Simulation summary

amorphous SiO2 with 4.1 OH per nm², reaction O-[C3H9Si]* + WCl5 → O-WCl4* + [C3H9Si]Cl at a full inhibitor layer of (dimethylamino)trimethylsilane (bound by SiMe3(NMe2) + H* → SiC3H9* + C2H7N; 2.8 per nm²), less one molecule per cell,, 1.45 nm² cell, gas at 10 Pa / transition-state theory on optB88-vdW//r2SCAN+rVV10 (remark: not checked against measurements; an unconfirmed saddle; one patch of a glass that a learned potential made; the slab has a lower form; with estimated vibrations) / log10(net TOF / s⁻¹) at 250 °C, without competing reactions: -8.2 / log10(net TOF / s⁻¹) at 400 °C, without competing reactions: -6.4 / log10(net TOF / s⁻¹) at 550 °C, without competing reactions: -5.3
β-Si3N4(0001) with 6.0 OH/nm² and 6.0 NH/nm², reaction O-H* + Mo(NtBu)2(NMe2)2 → O-Mo(NtBu)(NHtBu)(NMe2)2* (Mo(NtBu)2(NMe2)2 = bis(tert-butylimido)bis(dimethylamido)molybdenum), supercell area 1.50 nm², p_gas = 10 Pa / transition-state theory on optB88-vdW//r2SCAN+rVV10 (remark: r2SCAN+rVV10 missed its lab check on sticking probabilities; a lower path may exist; the product can fall back, so it assumes a further step that takes 1 s; the slab has a lower form; with estimated vibrations) / log10(net TOF / s⁻¹) at 150 °C, without competing reactions: -1.9 / log10(net TOF / s⁻¹) at 250 °C, without competing reactions: -4.9 / log10(net TOF / s⁻¹) at 350 °C, without competing reactions: -7.0 / log10(net TOF / s⁻¹) at 450 °C, without competing reactions: -8.5
bare Ru(0001), reaction Ru(EtCp)2 → C14H17Ru* + H* (by C-H scission; Ru(EtCp)2 = bis(ethylcyclopentadienyl)ruthenium) at a full inhibitor layer of trimethylamine (bound by NMe3 → C3H8N* + ½ H2; 3.2 per nm²), 1.57 nm² cell, gas at 10 Pa / transition-state theory on r2SCAN+rVV10 (remark: not checked against measurements; an unconfirmed saddle; assumes that the H is carried off; with estimated vibrations) / log10(net TOF / s⁻¹) at 150 °C, without competing reactions: -3.7 / log10(net TOF / s⁻¹) at 250 °C, without competing reactions: -3.3 / log10(net TOF / s⁻¹) at 350 °C, without competing reactions: -3.0
a-Al2O3 with an OH site density of 7.2 sites/nm², reaction MoO2Br2 → MoO2Br* + Br* at a full inhibitor layer of bis(dimethylamino)dimethylsilane (bound by SiMe2(NMe2)2 + H* → SiC4H12N* + C2H7N; 1.8 per nm²), less one molecule per cell,, supercell area 1.11 nm², p_gas = 10 Pa / transition-state theory on optB88-vdW//r2SCAN+rVV10 (remark: not checked against measurements; one patch of a glass that a learned potential made; the product can fall back, so it assumes a further step that takes 1 s; the slab has a lower form; with estimated vibrations) / log10(net TOF / s⁻¹) at 250 °C, without competing reactions: -5.0 / log10(net TOF / s⁻¹) at 400 °C, without competing reactions: -7.0 / log10(net TOF / s⁻¹) at 550 °C, without competing reactions: -8.2